First-principles data

compound  space group  case  theory  remark  result
ScZr3O  Pm-3m, #221  Ti-on-Sc substitution (Ti(Sc)), 1 of 8 replaced  r2SCAN  -  unit cell dimension a 4.541 Å; mean dopant-site bond length (CN = 12) 3.158 Å; change in average atomic volume -0.611 %
HfZrAs2S2  C2, #5  neutral H at an interstitial site (H(i)), supercell size: 30 atoms, reference: pure elements  SOGGA  doubtful: it includes the strain energy of another functional's geometry  E_f 0.4 eV
calcium selenate (CaSeO4)  Cmce, #64  S-on-O substitution (S(O)) (site 1 of 3), 1 of 16 replaced  r2SCAN  -  ΔE_sub 2.8 eV
(001) AgCu4 surface  C2/m, #12  t_film = 8.2 Å  PBEsol  doubtful  density of states within about 0.2 eV of the Fermi energy 0.362 states/eV per atom